Calculated properties

With DFT-r2SCAN, we obtain for Ba3As2P4N8O6 (P-1) a computed VBM–CBM gap of 4.30 eV. Calculations on CuLaO (No. 129) with HISS yield a computed VBM–CBM gap of 0.00 eV. With SCAN, we obtain for HfMg2Ta (No. 123) a computed VBM–CBM gap of 0.00 eV. With r²SCAN+rVV10+SOC, we obtain for GePd5Si4 (No. 123) a computed VBM–CBM gap of 0.00 eV. Calculations on Al2NiY (No. 63) with HISS yield a computed VBM–CBM gap of 0.00 eV. With DFT-r2SCAN, we obtain for Pd3Zn2Al (Cmmm) (on the lattice of Cu3Zn2Al) a computed VBM–CBM gap of 0.00 eV. Calculations on AgLuSSe (No. 166) with N12 yield a computed VBM–CBM gap of 1.51 eV. Calculations on Rh3Sc2Ti (No. 123) with DFT-HSE06 yield a computed VBM–CBM gap of 0.00 eV. With HISS, we obtain for Au2CaSi2 (No. 139) (with the lattice vectors of CaAu2Ge2) a computed VBM–CBM gap of 0.00 eV. With DFT-r2SCAN, we obtain for MoNNb (No. 129) a computed VBM–CBM gap of 0.00 eV. Calculations on ZrGeO4 (Cmmm) with DFT (LDA) yield a computed VBM–CBM gap of 1.29 eV. With HISS, we obtain for CuPSSi (No. 160) a computed VBM–CBM gap of 1.29 eV. With DFT (LDA), we obtain for In2Al2PAs3 (P3m1) a computed VBM–CBM gap of 0.55 eV. Calculations on Mg4O3S (No. 38) with DFT-PBEsol yield a computed VBM–CBM gap of 1.63 eV. With revM11, we obtain for AlN4Sc2Y (No. 166) (pressure: 3 GPa) a computed VBM–CBM gap of 6.75 eV. With DD-r²SCANH+SOC, we obtain for Pb6S2Te3Se (Amm2) (remark: doubtful: the k-points may have missed a band edge, or a crossing of bands) a computed VBM–CBM gap of 0.16 eV.